First-principles data

According to r2SCAN, Ba5YO6 (space group C2/m) has a G of 41.6 GPa, a Young's modulus of 107 GPa, a Poisson's coefficient ν of 0.28, a mass per unit volume of 6.16 g cm⁻³, a bulk modulus B of 82.4 GPa and a universal anisotropy index (5G_V/GR + KV/KR − 6) of 0.02.
According to r2SCAN, CaNiAu (space group Imma, no. 74) has an interband ε2 at 0.5 eV of 73, an interband ε2 at 0.75 eV of 65, an interband ε2 at 1 eV of 48, an interband ε2 at 1.25 eV of 34, an interband ε2 at 1.5 eV of 24 and an interband ε2 at 2 eV of 15.
According to r2SCAN, Mn2FeInC (space group P4/mmm, no. 123) has a Mn 3d projected DOS at the Fermi level (states/eV per Mn atom) of 0.25, a Fe 3d projected DOS at the Fermi level (states/eV per Fe atom) of 0.28, an In 5s projected DOS at the Fermi level (states/eV per In atom) of 0.019, an In 5p projected DOS at the Fermi level (states/eV per In atom) of 0.10 and a C 2p projected DOS at the Fermi level (states/eV per C atom) of 0.080.
At the r2SCAN level, PrNdCu2O2S2 (space group P4mm, no. 99) shows an average net Bader charge per Pr atom of 2.11 e, an average net Bader charge per Nd atom of 2.11 e, an average net Bader charge per Cu atom of 0.43 e, an average net Bader charge per O atom of -1.38 e and an average net Bader charge per S atom of -1.16 e.